First-principles data

triclinic C10H15N3O8 (No. 1) by r²SCAN+rVV10 shifted to the HSE06 gap -> zero-frequency electronic refractive index 1.64, ε_inf 2.70, RI at 589 nm 1.66, long-wavelength Δn 0.203, 589 nm birefringence 0.216, Abbe's number 50
orthorhombic ordered LiGe0.5Si0.5S2 (No. 31) by r²SCAN shifted to the HSE06 gap -> zero-frequency electronic refractive index 2.45, ε_inf 6.01, RI at 589 nm 2.69, long-wavelength Δn 0.470, 589 nm birefringence 0.757, threshold energy for direct absorption of 1 per micrometer 2.86 eV
trigonal Br6 Mg1 Tl1 Y1 (No. 163) by r²SCAN+rVV10 shifted to the HSE06 gap -> zero-frequency electronic refractive index 1.89, ε_inf 3.57, RI at 589 nm 1.94, long-wavelength Δn 0.004, 589 nm birefringence 0.004, Abbe's number 24
YAtCl2 (C2/m) by r²SCAN shifted to the HSE06 gap + spin-orbit coupling -> zero-frequency electronic refractive index 1.94, ε_inf 3.78, RI at 589 nm 2.02, long-wavelength Δn 0.150, 589 nm birefringence 0.191, Abbe's number 16
rhombohedral Ag3 Bi2 K1 Rb2 (No. 166) by r²SCAN shifted to the HSE06 gap + spin-orbit coupling -> zero-frequency electronic refractive index 3.02, ε_inf 9.12, RI at 589 nm 4.45, long-wavelength Δn 0.140, 589 nm birefringence 0.696, threshold energy for direct absorption of 1 per micrometer 1.52 eV
Rb3Ce3NpS8 (R-3m) by r²SCAN+rVV10 shifted to the HSE06 gap -> zero-frequency electronic refractive index 2.05, ε_inf 4.22, RI at 589 nm 2.24, long-wavelength Δn 0.223, 589 nm birefringence 0.419, threshold energy for direct absorption of 1 per micrometer 2.44 eV
Na2LiBiCl6 (R3) by r²SCAN+rVV10 shifted to the HSE06 gap -> zero-frequency electronic refractive index 1.85, ε_inf 3.44, RI at 589 nm 1.91, long-wavelength Δn 0.004, 589 nm birefringence 0.003, Abbe's number 23
tetragonal Cd1 Na2 O4 Si1 (No. 82) by r²SCAN shifted to the HSE06 gap -> zero-frequency electronic refractive index 1.64, ε_inf 2.68, RI at 589 nm 1.66, long-wavelength Δn 0.019, 589 nm birefringence 0.021, Abbe's number 38
triclinic Cu6 Mn1 S10 Y4 (No. 2) by r²SCAN shifted to the HSE06 gap -> zero-frequency electronic refractive index 2.81, ε_inf 7.89, RI at 589 nm 3.09, long-wavelength Δn 0.091, 589 nm birefringence 0.134, threshold energy for direct absorption of 1 per micrometer 2.58 eV
monoclinic ordered InI0.2Cl0.8 (No. 12) by r²SCAN+rVV10 shifted to the HSE06 gap -> zero-frequency electronic refractive index 2.66, ε_inf 7.10, RI at 589 nm 3.16, long-wavelength Δn 0.120, 589 nm birefringence 0.373, threshold energy for direct absorption of 1 per micrometer 1.40 eV
Lu3TaO7 (Cmcm) by r²SCAN shifted to the HSE06 gap -> zero-frequency electronic refractive index 2.05, ε_inf 4.19, RI at 589 nm 2.08, long-wavelength Δn 0.034, 589 nm birefringence 0.039, Abbe's number 40
CaV2O4 (P21/m) by r²SCAN+U shifted to the HSE06 gap -> zero-frequency electronic refractive index 2.09, ε_inf 4.35, RI at 589 nm 2.20, long-wavelength Δn 0.279, 589 nm birefringence 0.451, threshold energy for direct absorption of 1 per micrometer 2.82 eV
Li2FeV(PO4)2F2 (P-1) by r²SCAN+U shifted to the HSE06 gap -> zero-frequency electronic refractive index 1.73, ε_inf 3.00, RI at 589 nm 1.78, long-wavelength Δn 0.085, 589 nm birefringence 0.095, Abbe's number 15
orthorhombic Cl4 I1 Tl1 (No. 70) by r²SCAN+rVV10 shifted to the HSE06 gap -> zero-frequency electronic refractive index 2.15, ε_inf 4.63, RI at 589 nm 2.29, long-wavelength Δn 0.594, 589 nm birefringence 0.731, Abbe's number 11
monoclinic Cl2 Np1 S2 (No. 12) by r²SCAN+rVV10 shifted to the HSE06 gap -> zero-frequency electronic refractive index 2.24, ε_inf 5.02, RI at 589 nm 2.60, long-wavelength Δn 0.190, 589 nm birefringence 0.568, threshold energy for direct absorption of 1 per micrometer 1.97 eV
tetragonal As1 Fe1 N1 Th1 (No. 129) by r²SCAN shifted to the HSE06 gap -> zero-frequency electronic refractive index 3.61, ε_inf 13.1, RI at 589 nm 4.57, long-wavelength Δn 0.747, 589 nm birefringence 1.625, threshold energy for direct absorption of 1 per micrometer 1.02 eV